First-principles data

Compound & Space group & Case & Theory & Gd-As bond length (4 nearest As atoms) [Å] & Gd–As bond-stretching force constant (4 nearest As neighbours) [eV/Å²] \\
\hline
zinc-blende GaAs & F-43m & $\mathrm{Gd_{Ga}}$ center, neutral & r²SCAN & 2.73 & 7.4 \\